First-principles data

monoclinic AlZn2Ni (Pm, No. 6)
functional: r2SCAN
D_calc: 6.87 g cm⁻³
energy relative to competing phases: 44 meV atom⁻¹
crystal binding energy relative to isolated atoms: 3.11 eV atom⁻¹
Fermi-level density of states: 0.31 per eV per atom

La3GaP4 (P21/m)
functional: r²SCAN+rVV10
D_calc: 5.19 g cm⁻³
energy relative to competing phases: 47 meV atom⁻¹
crystal binding energy relative to isolated atoms: 5.18 eV atom⁻¹
Fermi-level density of states: 0.03 per eV per atom

orthorhombic AlK3Sb2 (Ibam, No. 72)
functional: r²SCAN+rVV10
D_calc: 2.91 g cm⁻³
energy relative to competing phases: -10 meV atom⁻¹
crystal binding energy relative to isolated atoms: 2.58 eV atom⁻¹

monoclinic WBi2O7 (Pc, No. 7)
functional: r²SCAN+rVV10
D_calc: 8.94 g cm⁻³
energy relative to competing phases: 117 meV atom⁻¹
crystal binding energy relative to isolated atoms: 4.94 eV atom⁻¹

ZnFe2F8 (P-4)
functional: r²SCAN+U
D_calc: 3.82 g cm⁻³
energy relative to competing phases: 55 meV atom⁻¹

hexagonal Re2Cr2LiF15 (P6322, No. 182)
functional: r²SCAN+U
D_calc: 5.16 g cm⁻³
energy relative to competing phases: 13 meV atom⁻¹

LiInPo2 (P-4m2)
functional: r²SCAN+rVV10
D_calc: 6.36 g cm⁻³
crystal binding energy relative to isolated atoms: 2.81 eV atom⁻¹

NbO-type molybdenum mononitride
functional: r2SCAN
D_calc: 7.98 g cm⁻³
crystal binding energy relative to isolated atoms: 5.65 eV atom⁻¹
Fermi-level density of states: 0.384 per eV per atom
lab value: MoN (phase not stated): density 9180 kg/m³

orthorhombic MnSr2O3 (Pmn21, No. 31)
functional: r2SCAN
D_calc: 4.94 g cm⁻³
energy relative to competing phases: 73 meV atom⁻¹
crystal binding energy relative to isolated atoms: 5.15 eV atom⁻¹

MgSc2WTe6 (P-1)
functional: r2SCAN
D_calc: 6.18 g cm⁻³
energy relative to competing phases: 60 meV atom⁻¹
crystal binding energy relative to isolated atoms: 4.04 eV atom⁻¹
Fermi-level density of states: 0.13 per eV per atom

orthorhombic GaZnMn6Nb6Si4 (Pmm2, No. 25)
functional: r2SCAN
D_calc: 6.99 g cm⁻³
energy relative to competing phases: 43 meV atom⁻¹
crystal binding energy relative to isolated atoms: 4.95 eV atom⁻¹
Fermi-level density of states: 0.35 per eV per atom

tetragonal Ta3B (P42/n, No. 86)
functional: r2SCAN
D_calc: 15.50 g cm⁻³
energy relative to competing phases: 89 meV atom⁻¹
crystal binding energy relative to isolated atoms: 7.89 eV atom⁻¹
Fermi-level density of states: 0.56 per eV per atom

Ba2Nb2O5 (Cmcm)
functional: r2SCAN
D_calc: 6.60 g cm⁻³
Fermi-level density of states: 0.25 per eV per atom

orthorhombic Ti3C (Pbcn, No. 60)
functional: r2SCAN
D_calc: 4.48 g cm⁻³
crystal binding energy relative to isolated atoms: 5.89 eV atom⁻¹
Fermi-level density of states: 0.768 per eV per atom

KCuS (I4/mmm)
functional: r²SCAN+rVV10
D_calc: 2.55 g cm⁻³
energy relative to competing phases: 63 meV atom⁻¹
crystal binding energy relative to isolated atoms: 3.51 eV atom⁻¹

rhombohedral vanadium(II) oxide (R-3m, No. 166)
functional: HSE06
D_calc: 5.28 g cm⁻³
lab value: VO (Fm-3m): density 5.76 g/cm³ (288 to 298 K)

monoclinic holmium orthoniobate (P2/c, No. 13)
functional: r2SCAN
D_calc: 7.41 g cm⁻³

Cs4NaPbNS3 (P-1)
functional: r2SCAN
D_calc: 3.58 g cm⁻³
energy relative to competing phases: 82 meV atom⁻¹
crystal binding energy relative to isolated atoms: 2.99 eV atom⁻¹

Ni6Ir (C2/m)
functional: r2SCAN
D_calc: 11.55 g cm⁻³
energy relative to competing phases: 1 meV atom⁻¹
crystal binding energy relative to isolated atoms: 5.01 eV atom⁻¹
Fermi-level density of states: 0.97 per eV per atom

cubic InMnAu2 (Fm-3m, No. 225)
functional: r2SCAN
D_calc: 13.00 g cm⁻³
energy relative to competing phases: 68 meV atom⁻¹
crystal binding energy relative to isolated atoms: 3.36 eV atom⁻¹
Fermi-level density of states: 0.36 per eV per atom

monoclinic vanadium(V) oxide arsenate (C2, No. 5)
functional: r2SCAN
D_calc: 2.54 g cm⁻³
crystal binding energy relative to isolated atoms: 4.65 eV atom⁻¹

triclinic MoLuO3 (P-1, No. 2)
functional: r²SCAN+rVV10
D_calc: 9.01 g cm⁻³
energy relative to competing phases: -19 meV atom⁻¹
crystal binding energy relative to isolated atoms: 6.80 eV atom⁻¹

orthorhombic GdSbO3 (Pnma, No. 62)
functional: r2SCAN
D_calc: 7.06 g cm⁻³
energy relative to competing phases: 221 meV atom⁻¹
crystal binding energy relative to isolated atoms: 5.45 eV atom⁻¹

triclinic Co2MgSi4O10F2 (P1, No. 1)
functional: r²SCAN+U+rVV10
D_calc: 3.37 g cm⁻³
energy relative to competing phases: 8 meV atom⁻¹

monoclinic IrZrYO6 (Pc, No. 7)
functional: r2SCAN
D_calc: 7.03 g cm⁻³
energy relative to competing phases: 74 meV atom⁻¹
crystal binding energy relative to isolated atoms: 6.37 eV atom⁻¹

monoclinic HfAu2S3 (C2/m, No. 12)
functional: r²SCAN+rVV10
D_calc: 8.00 g cm⁻³
energy relative to competing phases: 30 meV atom⁻¹
crystal binding energy relative to isolated atoms: 4.83 eV atom⁻¹

orthorhombic AuMnSi2 (Amm2, No. 38)
functional: r2SCAN
D_calc: 8.49 g cm⁻³
energy relative to competing phases: 242 meV atom⁻¹
crystal binding energy relative to isolated atoms: 3.96 eV atom⁻¹
Fermi-level density of states: 0.36 per eV per atom

tetragonal Ga2SiS5 (P42/m, No. 84)
functional: r²SCAN+rVV10
D_calc: 3.15 g cm⁻³
energy relative to competing phases: 18 meV atom⁻¹
crystal binding energy relative to isolated atoms: 4.06 eV atom⁻¹

orthorhombic PdFe2S4 (Cmm2, No. 35)
functional: r²SCAN+rVV10
D_calc: 4.54 g cm⁻³
energy relative to competing phases: 82 meV atom⁻¹
crystal binding energy relative to isolated atoms: 4.25 eV atom⁻¹
Fermi-level density of states: 0.20 per eV per atom

monoclinic TaTi2C (C2/m, No. 12)
functional: r2SCAN
D_calc: 8.22 g cm⁻³
energy relative to competing phases: 48 meV atom⁻¹
crystal binding energy relative to isolated atoms: 6.75 eV atom⁻¹
Fermi-level density of states: 0.83 per eV per atom

MoNi2Si2 (P21/c)
functional: r2SCAN
D_calc: 7.53 g cm⁻³
energy relative to competing phases: 35 meV atom⁻¹
crystal binding energy relative to isolated atoms: 5.33 eV atom⁻¹
Fermi-level density of states: 0.39 per eV per atom

tetragonal VCrLi2O4 (I-4m2, No. 119)
functional: r²SCAN+U
D_calc: 4.35 g cm⁻³